Calculated properties

We ran DFT-r2SCAN on tetragonal SrPd<sub>3</sub>H (P4mm, #99) and found that its magnetization M is 0.0 μB per atom.
We ran DFT-r2SCAN on Na2CdPb (Cmcm) and found that its magnetization M is 0.0 μB per atom.
When tetragonal K<sub>3</sub>O(NO<sub>2</sub>) (I4cm, #108) is calculated with DFT-PBE, the magnetization M is 0.0 μB per atom.
We ran DFT-r2SCAN on LuZnON (P3m1) and found that its magnetization M is 0.0 μB per atom.
We ran DFT-PBE on tetragonal CuBeS<sub>2</sub> (I-42d, #122) and found that its magnetization M is 0.0 μB per atom.
When monoclinic V<sub>3</sub>O<sub>2</sub>F<sub>4</sub> (C2, #5) is calculated with r²SCAN+rVV10, the magnetization M is 0.8 μB per atom.
We ran r²SCAN+U on triclinic KMn(SeO<sub>3</sub>)<sub>2</sub> (P-1, #2) and found that its magnetization M is 0.4 μB per atom.
When cubic TiRuRhGe (F-43m, #216) is calculated with DFT-r2SCAN (remark: the magnetic order is undecided), the magnetization M is 0.2 μB per atom.
We ran DFT-PBE on monoclinic CdB<sub>2</sub>S<sub>6</sub> (P2<sub>1</sub>/c, #14) and found that its magnetization M is 0.0 μB per atom.
We ran DFT-r2SCAN on hexagonal Ir<sub>2</sub>Pt<sub>7</sub>B (P-6m2, #187) and found that its magnetization M is 0.0 μB per atom.
When orthorhombic CsVN<sub>2</sub> (Cmce, #64) is calculated with DFT-r2SCAN, the magnetization M is 0.0 μB per atom.
When tetragonal LiMg<sub>3</sub>Au<sub>2</sub> (P4mm, #99) is calculated with DFT-r2SCAN, the magnetization M is 0.0 μB per atom.